DFT results

Crystal	Symmetry	Theory	Remark	Result
IrRuGe4	P4/mmm, #123	SCAN	doubtful: it includes the strain energy of another functional's geometry	ΔH_f -0.20 eV per atom
Ti3CuN2	P63/mmc	PET-MAD-S 1.6 (machine-learned potential)	without LO-TO splitting	highest Γ-point phonon frequency 567 1/cm
CuAg	P4/nmm	r²SCAN	-	near-Fermi-level density of states (DOS, window half-width ≈ 0.2 eV) 0.270 states/eV per atom; direction-averaged Drude plasma frequency 8.684 eV; Drude ħω_p (ab-plane component) 8.933 eV; c-axis Drude plasma frequency 8.166 eV; orientation-averaged ρλ product 8.201 10⁻¹⁶ Ω m²; ρ_0λ within the basal plane 7.657 10⁻¹⁶ Ω m²
MgZn2O3	P-3m1, #164	RPA@r2SCAN	-	ΔH_f -2.12 eV per atom
InGa3AsBi3	R3m, #160	r2SCAN+SOC	-	near-Fermi-level density of states (DOS, window half-width ≈ 0.2 eV) 0.095 states/eV per atom
ZrTiSi2	Pmn2_1, #31	r²SCAN	-	near-Fermi-level density of states (DOS, window half-width ≈ 0.2 eV) 0.272 states/eV per atom
Zr6Ga2Al	P-62m, #189	HSE	-	calculated band gap 0.00 eV
BeMg3TeS3	R3m	GGA-PBEsol	-	total (electronic + ionic) dielectric constant 7.9